{"formula": "CuTiSnS4", "sg": "Imma", "xc": "r2SCAN", "formation energy [eV per atom]": -0.89}